## α-cristobalite SiO₂(101) terminated by 4.9 non-geminal single silanol groups per nm², reaction O-Sn(NMe2)3* + H2O + H2O → O-Sn(NMe2)2(OH)* + HNMe2 + H2O (co-reactant's ligand exchange; following O-H* + Sn(NMe2)4 → O-Sn(NMe2)3* + HNMe2; the grafted Sn is bonded to one O of the surface), 1.63 nm² slab cell
r2SCAN+rVV10 results
zero-point correction to Ea from the adsorbed state: -0.12 eV
ZPE correction to the transition state energy, referenced to the separated reactants: 0.11 eV
zero-point correction to the co-adsorption energy of both molecules before reaction: 0.22 eV
zero-point energy correction to the reaction energy from the separated reactants to the separated products: 0.07 eV

## (110) surface of silicon with every outermost atom terminated by a single hydrogen atom, etch step (*Si)(*SiH)2SiH + NH3(g) → (*SiH)2SiH(NH2) + *SiH (NH3 breaking the Si-Si back bond), periodic slab with a lateral area of 1.25 nm²
r2SCAN+rVV10 results
ZPE(TS) − ZPE(adsorbed reactant): -0.06 eV
zero-point energy correction to the TS energy with respect to the isolated reactants: -0.05 eV
ΔE_ZPE of adsorption into the pre-reaction state: 0.02 eV
ZPE correction to the reaction energy (separated reactants → product): -0.04 eV

## otherwise bare Si(001)-2×1 surface with rebonded SB-type steps, reaction CH3* + H* → CH4(g) (recombinative desorption) at the two atoms of the upper terrace's last dimer (Ge-CH3 and Ge-H), 4.73 nm² slab cell
r2SCAN+rVV10 results
remark: other bonds change too; the steps were kept buckled, though a level form with spins is lower in some methods; the surface rearranged as it relaxed
ZPE correction to the barrier: -0.10 eV

## clean Ge(111)-2×2 adatom surface, reaction SiHCl3(g) → SiHCl2* + Cl* (dissociative adsorption; SiHCl2 goes to the Ge adatom and Cl to the Ge rest atom) at an adatom and the nearest rest atom (bare Ge and bare Ge), 1.66 nm² slab cell
r2SCAN+rVV10 results
zero-point correction to Ea from the adsorbed state: -0.02 eV
ZPE correction to the transition state energy, referenced to the separated reactants: -0.01 eV
ZPE(adsorbed state before reaction) − ZPE(separated reactants): 0.01 eV
zero-point energy correction to the reaction energy from the separated reactants to the product: 0.01 eV